| compound | symmetry | system | functional | remark | result |
|---|---|---|---|---|---|
| LaWO<sub>4</sub> | Cmmm | - | DFT (PBEsol) | doubtful: a missing or small moment may come from starting with too little spin, or none | density of states N(E) averaged over approximately E<sub>F</sub> ± 0.2 eV 0.384 states/eV per atom |
| Cd2Cu | P4/mmm | - | HSE06 hybrid DFT | - | density of states N(E) averaged over approximately E<sub>F</sub> ± 0.2 eV 0.199 states/eV per atom |
| SrZn<sub>3</sub>Ag<sub>2</sub> | P6/mmm | - | LDA (VWN) | - | density of states N(E) averaged over approximately E<sub>F</sub> ± 0.2 eV 0.482 states/eV per atom |
| Au<sub>2</sub>GeSSe<sub>2</sub> | Imm2 | - | HSE06 hybrid DFT | - | density of states N(E) averaged over approximately E<sub>F</sub> ± 0.2 eV 0.125 states/eV per atom |
| Pt<sub>2</sub>Te | P6<sub>3</sub>/mmc | +4.5% axial strain along [1-100] at fixed cross-section | HSE06 hybrid DFT | - | density of states N(E) averaged over approximately E<sub>F</sub> ± 0.2 eV 0.441 states/eV per atom; strain energy 25.11 meV atom⁻¹; uniaxial stress (tension positive) 8.930 GPa |
| RuCoNiAl<sub>3</sub> | P4mm | (001) in-plane biaxial strain of -2% | r2SCAN meta-GGA | - | density of states N(E) averaged over approximately E<sub>F</sub> ± 0.2 eV 0.342 states/eV per atom; free-carrier plasma energy averaged over all directions 4.136 eV; ω<sub>p</sub> (basal plane) 4.428 eV; ρ<sub>0λ</sub> averaged over transport directions 16.02 10⁻¹⁶ Ω m²; basal-plane resistivity scaling figure of merit (ρ<sub>0λ</sub>) 13.40 10⁻¹⁶ Ω m²; ρλ along the c-axis 26.34 10⁻¹⁶ Ω m² |
| SrPtGe<sub>3</sub> | I4mm | uniaxially strained by +3.6% along [001] | BEEF-vdW | - | density of states N(E) averaged over approximately E<sub>F</sub> ± 0.2 eV 0.357 states/eV per atom; strain energy 5.723 meV atom⁻¹; uniaxial stress (tension positive) 2.290 GPa |
| AuSn<sub>2</sub> | Pnnm | (010) in-plane biaxial strain of +1.5% | DFT (PBEsol) | - | density of states N(E) averaged over approximately E<sub>F</sub> ± 0.2 eV 0.403 states/eV per atom; mean biaxial stress (tension positive) 1.076 GPa |